Simulation summary

* S-substituted InSb (F-43m, 3.12% S occupancy on the Sb site, 4.5×10²⁰ cm⁻³), ordered neutral dopants, r2SCAN+rVV10 lattice parameters of the pristine host, spin-orbit coupling neglected: LAK on r2SCAN geometries (remark: not checked against measurements; the sampled k-points may miss some valleys) Fermi energy measured from the bottom of the conduction band in the dopant-free host with as many added electrons and a uniform neutralizing background 0.859 eV
* F-43m phase of BAs with Si-for-B substitution at 3.12% of the B positions (doping level 1.1×10²¹ cm⁻³), without spin-orbit coupling, periodic arrangement of neutral dopant atoms, undoped bulk r2SCAN cell dimensions: r2SCAN meta-GGA (remark: not checked against measurements) Fermi energy measured from the bottom of the conduction band in the dopant-free host with as many added electrons and a uniform neutralizing background 0.301 eV